HSE06 gives the Hg_Zn defect in BaZn2Si2O7 [Cmcm] (8.33% Hg substitution) a lattice constant a of 13.03 Å, a lattice constant b of 7.930 Å, a lattice constant c of 6.651 Å, a mean distance from the doped site to its 4 nearest neighbours of 2.213 Å and a change in volume per atom of 1.209 %.

GGA-PBEsol predicts that the (100) surface of Rh2Pd [I4/mmm] (6.7 Å film) has a density of states within about 0.2 eV of the Fermi level of 2.050 states/eV per atom.

HSE06 gives Rh3Sn [P63/mmc] a theoretical band gap of 0.00 eV.

HSEsol predicts that ScHf2Zn9 [C2/m] has a density of states within about 0.4 eV of the Fermi level of 0.496 states/eV per atom.

GGA-PBEsol predicts that a (100)-oriented PbFCl-type yttrium oxide chloride surface (5.8 Å thin film) has an ionization potential of 5.83 eV.

r²SCAN gives the (010) surface of BaS3 [Aea2] (8.6 Å film) an ionization potential of 4.95 eV.

PET-OMAD-S (machine-learned potential) gives the S_P defect (site 3 of 4) in Ga2AlP2As [P3m1] (substituted fraction x = 1/12) a substitution energy of -0.25 eV.

r²SCAN+rVV10 gives a sheet of TiMn2S6 [C2/m] (2-layer) an ionization potential of 5.93 eV.

GGA-PBEsol gives a (11-20)-oriented TbAl2Ge2 surface [P-3m1] (4.2 Å thin film) a surface energy of 1.05 J/m2.

HSE06 predicts that a neutral Rh-on-La antisite in LaYRh4Si4 [P4/mmm] (40-atom cell) has a density of states within about 0.4 eV of the Fermi level of 0.312 states/eV per atom.

GGA-PBEsol gives In3Ga5Al2P6As4 [C2] (remark: doubtful: it relaxed to a cell whose proportions differ from the given one's by over 8%) a hole mass (harmonic mean over directions) of 0.165 m_e and an energy of mixing from In4AlP3As2 and Ga4AlP3As2 in the I-4m2 structure of 13.32 meV/atom.

PBEsol+SOC predicts that the (10-10) surface of UCuGa [P63/mmc] (7.9 Å film) has a work function of 4.59 eV.